| Crystal | Space group | Functional | Remark | Formation enthalpy [eV/atom] |
|---|---|---|---|---|
| Mg2BiS | R-3m, No. 166 | PBEsol | - | -0.8 |
| SnPt3Ge2 | P6/mmm | LDA | - | -0.2 |
| HfFeNiSi2 | I-4m2, No. 119 | LDA | doubtful: it includes the strain energy of another functional's geometry | -0.8 |
| KMg2GaO4 | I-42m | rSCAN | doubtful: it includes the strain energy of another functional's geometry | -2.4 |
| YHfPt4Ge2 | P-6m2, No. 187 | LDA | - | -1.0 |
| ordered Mg0.5Cd0.5O | R3m, No. 160 | SOGGA | - | -1.7 |
| spinel MgIn2O4 | - | r2SCAN+rVV10 | - | -2.2 |
| AlB2PAs2 | Imm2 | HSE06 | - | -0.2 |